Q: What does r²SCAN give for Rh<sub>2</sub>HfIn (Fm-3m)?
A: The magnetization M is 0.12 μ_B/atom.

Task: estimate the HSEsol result for Cs2SnCl4 (I4/mmm).
Answer: calculated energy gap 1.93 eV

Q: What does r²SCAN+U give for molybdenum(VI) oxide-II?
A: The calculated energy gap is 2.38 eV.
Experiment gives MoO3 (α) a band gap of 3.0 eV (approximate, reported values vary from 2.7 to 3.2 eV).

Q: What does r²SCAN+rVV10 give for MgMn<sub>2</sub>Cl<sub>6</sub> (C2/m)?
A: The magnetization M is 0.00 μ_B/atom.